Calculated properties

At the HISS level, a C_O center in c-indium oxide (net spin 1 μB at charge +5 and 0 μB at charge +4, in a metastable form at charge +4) (remark: it has rearranged away from the named sites; one charge is never the lowest (negative U); the same atoms are lower as another defect; an unsure charge correction; this method missed its lab check) shows a (5+/4+) level relative to the valence band maximum of 2.06 eV and a (5+/4+) level's depth below the conduction band minimum of 1.49 eV. At the dielectric-dependent range-separated hybrid r²SCAN level, Nb on W's site beside Cl on S's site in free-standing monolayer 2H-WS₂ (remark: such values missed their lab check) shows a (0/-) level relative to the valence band maximum of 2.78 eV, a (0/-) level's depth below the conduction band minimum of 0.15 eV and a Fermi-level position of the 0/-1 charge-state transition, with the vacuum level as zero of -3.65 eV. According to r2SCAN meta-GGA, the (Ga_Sn + In_Sn) complex in rutile tin dioxide (in its lowest form at each charge) (remark: the pair may not be bound; not checked against measurements) has a (-/2-) level relative to the valence band maximum of 0.54 eV, a pressure coefficient of the (-1/-2) charge transition level with respect to the valence band edge of 4 meV/GPa and a shift per unit pressure of the (-1/-2) trap depth measured from the conduction band edge, E_C − E_T of 49 meV/GPa. At the r²SCAN with HSE06 band edges level, Y on Si's site in β-Si3N4 (space group P63/m) (remark: the carriers may be the host's own; a charge may not be stable; an unsure finite-size correction; less sure for a partly filled d or f shell; the host's gap may be too narrow; this method missed its lab check) shows a (-/3-) level relative to the valence band maximum of 5.70 eV and a (-/3-) level's depth below the conduction band minimum of 0.06 eV. According to DD-RSH-CAM, Ag on Be's site in wurtzite BeO (space group P63mc) (remark: less sure for a partly filled d or f shell; the host's gap may be too wide; this method missed its lab check) has a (+/0) level relative to the valence band maximum of 2.63 eV, a (+/0) level's depth below the conduction band minimum of 9.04 eV, a (0/-) level relative to the valence band maximum of 4.05 eV, a (0/-) level's depth below the conduction band minimum of 7.61 eV, a (-/3-) level relative to the valence band maximum of 10.55 eV and a (-/3-) level's depth below the conduction band minimum of 1.12 eV. At the r2SCAN meta-GGA level, an additional molybdenum atom in the amorphous GeSe matrix (mean over cells' lowest sites) (remark: not checked against measurements; a learned potential made the glass) shows a (2+/+) level relative to the valence band maximum of 0.20 eV and a (+/0) level relative to the valence band maximum of 0.45 eV. According to r2SCAN meta-GGA, the (V_Si + Oᵢ) complex in zinc blende Si₀.₅Ge₀.₅ (an ordered alloy, net spin 1 μB at charge -1 and 0 μB at charge -2) (remark: the same atoms are lower as another defect; this method missed its lab check) has a (-/2-) level relative to the valence band maximum of 0.69 eV and a (-/2-) level's depth below the conduction band minimum of 0.08 eV. According to r2SCAN meta-GGA, the (P_Si + Oᵢ) complex in alpha-quartz silica (space group P3₂21) (net spin 1 μB at charge 0 and 0 μB at charge -1, in a metastable form at charge -1) (remark: this method missed its lab check) has a (0/-) level relative to the valence band maximum of 2.95 eV and a (0/-) level's depth below the conduction band minimum of 3.66 eV. According to HISS, the (Sc_Hf + V_O) complex in monoclinic hafnium oxide (on the O site with 3 Hf neighbours at a mean 2.08 Å, net spin 1 μB at charge 0 and 0 μB at charge -1, in a metastable form at charge -1) (remark: this method missed its lab check) has a (0/-) level relative to the valence band maximum of 5.26 eV and a (0/-) level's depth below the conduction band minimum of 1.32 eV. According to DD-r²SCAN, F on O's site next to a vacancy of O in alpha-Al2O3 (space group R-3c) (net spin 0 μB at charge -1 and 1 μB at charge -2) (remark: the same atoms are lower as another defect) has a (-/2-) level relative to the valence band maximum of 9.04 eV and a (-/2-) level's depth below the conduction band minimum of 1.11 eV. According to DD-RSH-CAM, a Ptᵢ center in 3R-indium monoselenide (remark: a lower state may be missing; spin-orbit coupling matters here, and is left out; less sure for a partly filled d or f shell; this method missed its lab check) has a (+/0) level relative to the valence band maximum of 0.13 eV and a (+/0) level's depth below the conduction band minimum of 1.31 eV. At the HSE06 on r²SCAN geometries level, an excess Mg atom in BPSG with B:P:Si = 3:2:14 (mean over cells' lowest sites) (remark: not checked against measurements; the glass is a bond-switching model) shows a (2+/0) level relative to the valence band maximum of 3.60 eV. At the dielectric-dependent range-separated hybrid r²SCAN level, zirconium adatom on free-standing monolayer hexagonal BN (remark: a charge is only barely stable; such values missed their lab check) shows a (2+/+) level relative to the valence band maximum of 0.05 eV and a Fermi-level position of the +2/+1 charge-state transition, with the vacuum level as zero of -7.80 eV. According to r²SCAN+rVV10 with HSE06 band edges, a Si_S center in galena (lead sulfide) (space group Fm3̄m) (remark: spin-orbit coupling matters here, and is left out; this method missed its lab check) has a (-/2-) level relative to the valence band maximum of 0.16 eV and a (-/2-) level's depth below the conduction band minimum of 0.65 eV. At the r2SCAN meta-GGA level, Cr on Ti's site in tetragonal SrTiO3 (space group I4/mcm) (net spin 1 μB at charge +1 and 2 μB at charge 0) (remark: depends on the cell's size; may include a distortion of the host itself; this method missed its lab check) shows a (+/0) level relative to the valence band maximum of 0.70 eV and a (+/0) level's depth below the conduction band minimum of 1.60 eV. According to DD-RSH-CAM, Au on Li's site in ferroelectric LiTaO3 (space group R3c) (remark: spin-orbit coupling matters here, and is left out; less sure for a partly filled d or f shell) has a (2+/0) level relative to the valence band maximum of 2.84 eV and a (2+/0) level's depth below the conduction band minimum of 3.70 eV. At the DD-r²SCAN level, a Sc_B center in cubic boron arsenide (net spin 1 μB at charge +1 and 0 μB at charge 0) (remark: it has rearranged away from the named sites) shows a (+/0) level relative to the valence band maximum of 0.15 eV and a (+/0) level's depth below the conduction band minimum of 1.73 eV. At the G0W0@r²SCAN + r²SCAN relaxation energies level, a Sb_Ga center in ordered Ga₀.₈₇₅Al₀.₁₂₅As (space group F4̄3m) (an ordered alloy, on the 4a site with 4 As neighbours at a mean 2.46 Å) (remark: spin-orbit coupling matters here, and is left out; not converged with the cell's size; not checked against measurements) shows a (2+/+) level relative to the valence band maximum of 0.83 eV and a (+/0) level relative to the valence band maximum of 1.21 eV. At the HSE06 hybrid DFT level, a Hf_Pb center in lead zirconate (PbZrO₃) (space group Pbam) (on the 4g site with 4 O neighbours at a mean 2.50 Å) (remark: spin-orbit coupling matters here, and is left out; less sure for a partly filled d or f shell; the host's gap is unsure) shows a (2+/0) level relative to the valence band maximum of 3.27 eV and a (2+/0) level's depth below the conduction band minimum of 0.65 eV. At the DD-RSH-CAM level, a Rh_Ge center in ordered GeSe₀.₇₅S₀.₂₅ (space group P1̄) (an ordered alloy, on the 2i site with 1 S + 2 Se neighbours at a mean 2.53 Å) (remark: less sure for a partly filled d or f shell; a lower state may be missing) shows a (+/0) level relative to the valence band maximum of 0.26 eV, a (+/0) level's depth below the conduction band minimum of 1.16 eV, a (0/-) level relative to the valence band maximum of 0.78 eV and a (0/-) level's depth below the conduction band minimum of 0.63 eV. According to HSE06 hybrid DFT, a Wᵢ center in normal spinel magnesium aluminate (remark: a lower state may be missing; the guest may have taken a host atom's site; spin-orbit coupling matters here, and is left out; less sure for a partly filled d or f shell; an unsure finite-size correction; the host's gap may be too narrow; this method missed its lab check) has a (6+/5+) level relative to the valence band maximum of 0.88 eV and a (6+/5+) level's depth below the conduction band minimum of 6.30 eV. At the DD-r²SCAN level, a N_O center in rhombohedral perovskite lanthanum aluminate (net spin 0 μB at charge +3 and 1 μB at charge +2, in a metastable form at charge +3) (remark: one charge is never the lowest (negative U)) shows a (3+/2+) level relative to the valence band maximum of 0.89 eV and a (3+/2+) level's depth below the conduction band minimum of 5.35 eV. According to DD-r²SCAN, Ca on Ga's site next to a vacancy of O in beta-Ga2O3 (space group C2/m) (in its lowest form at each charge) (remark: its two charges lie on unlike sites or axes; not checked against measurements) has a (+/-) level relative to the valence band maximum of 3.73 eV, a pressure coefficient of the (+1/-1) charge transition level with respect to the valence band edge of -8 meV/GPa and a shift per unit pressure of the (+1/-1) trap depth measured from the conduction band edge, E_C − E_T of 52 meV/GPa. According to DD-RSH-CAM, Re on Ga's site in Ga3AlP4 (space group P-43m) (an ordered alloy) (remark: spin-orbit coupling matters here, and is left out; less sure for a partly filled d or f shell) has a (+/0) level relative to the valence band maximum of 0.65 eV, a (+/0) level's depth below the conduction band minimum of 1.72 eV, a (0/-) level relative to the valence band maximum of 1.96 eV and a (0/-) level's depth below the conduction band minimum of 0.41 eV.